| crystal | space group | case | lab value | functional | remark | result |
|---|---|---|---|---|---|---|
| tetragonal RbTlCrF4 | I-4m2 | - | - | r2SCAN+U | - | formation energy per atom -2.49 eV/atom |
| monoclinic niobium tetrachloride (NbCl4) | C2/m | - | - | HSE06 | - | theoretical direct band gap 2.07 eV |
| orthorhombic ScZrGe2 | Pmc21 | - | - | r2SCAN | - | formation energy per atom -0.87 eV/atom |
| La3Ag3Sb4 | I-43d | - | - | r2SCAN | - | magnetization M 0.00 μ_B/atom |
| monoclinic RbAu2Br7 | C2 | - | - | r2SCAN+rVV10 | - | mass density 5.27 g/cm3; E_coh per atom 2.43 eV/atom |
| hexagonal yttrium monotelluride (YTe) | P63/mmc | - | - | PBE | - | formation energy per atom -1.29 eV/atom |
| monoclinic CsMn2FeSe4 | P2 | - | - | HSE06 | - | theoretical band-gap energy 1.86 eV |
| tetragonal Pa2InGe2 | P4/mbm | non-spin-polarized | - | r2SCAN | - | formation energy per atom -0.34 eV/atom |
| tetragonal TaWSe | P4/nmm | - | - | r2SCAN+rVV10 | - | mass density 13.38 g/cm3; formation energy with respect to competing phases 198 meV atom⁻¹; E_coh per atom 6.82 eV/atom; electronic DOS g(EF) 0.53 per eV per atom |
| cubic lithium orthosilicate (Li4SiO4) | P-43n | - | Li4SiO4 (orthorhombic): density 2.39 g/cm³ (299 K) | PBE0 | - | theoretical direct band gap 8.33 eV; mass density 2.49 g/cm3 |
| Mn7Co3Ga2C2 | I4/mmm | - | - | r2SCAN | - | cell volume per atom 12.0 Å³/atom |
| orthorhombic Lu2AlB6 | Pmma | - | - | PBE | - | rigidity modulus 160 GPa; Young's modulus of elasticity 370 GPa |
| TbPt2Zn | Fm-3m | - | - | PBE | 4f moments left out | magnetization M 0.00 μ_B/atom |
| orthorhombic RbSrCaCl5 | Ima2 | - | - | evGW0 | - | theoretical band-gap energy 9.14 eV |
| monoclinic LiV2O3(OH) | P21/m | - | - | r2SCAN+U+rVV10 | - | maximum local moment m_max 1.53 μ_B; magnetic polarization J 0.64 T |
| cubic cesium auride oxide (Cs3AuO) | Pm-3m | - | - | r2SCAN | - | mass density 5.23 g/cm3; formation energy with respect to competing phases 81 meV atom⁻¹; E_coh per atom 2.43 eV/atom |
| cubic Fe6CuGa | Fm-3m | - | - | r2SCAN | - | maximum local moment m_max 2.74 μ_B; magnetic polarization J 1.91 T; magnitude of the spin polarization at the Fermi level 73 %; energy change from FM to the most stable non-FM ordering 139 meV per magnetic atom |
| hexagonal KMgP | P63/mmc | non-spin-polarized | - | r2SCAN | - | formation energy per atom -0.66 eV/atom |
| orthorhombic Cd3PI3 | Cmc21 | - | - | PBE | - | magnetization M 0.00 μ_B/atom |
| elpasolite K2NaInF6 | - | - | - | an optimally tuned hybrid (PBE-based, with a spin-orbit correction) | - | theoretical energy difference ΔEg between the smallest direct and fundamental band gaps using the optimally tuned (OT) hybrid 0.00 eV |
| tetragonal Na5FeS4 | I-42m | - | - | r2SCAN | - | mass density 2.14 g/cm3; formation energy with respect to competing phases 179 meV atom⁻¹; E_coh per atom 3.17 eV/atom |
| cubic PaURh2 | F-43m | - | - | r2SCAN | - | magnetization M 0.30 μ_B/atom |
| triclinic SbNH3Cl5 | P1 | - | - | optB86b-vdW | - | formation energy per atom -0.67 eV/atom |
| LiLaN2 | Amm2 | - | - | HSE06 | - | theoretical band-gap energy 0.00 eV |